Task: estimate the r²SCAN result for the (010) S-phase MgCuAl$_2$ surface (d$_{slab}$ = 13.8 Å) (remark: doubtful: it includes the strain energy of another functional's geometry).
Answer: surface energy 1.2 J/m2

Q: What does revTPSS give for the (010) SnSiO$_4$ surface (Cmmm, orthorhombic) (d$_{slab}$ = 16.1 Å) (remark: doubtful: it includes the strain energy of another functional's geometry)?
A: The surface energy is 1.3 J/m2.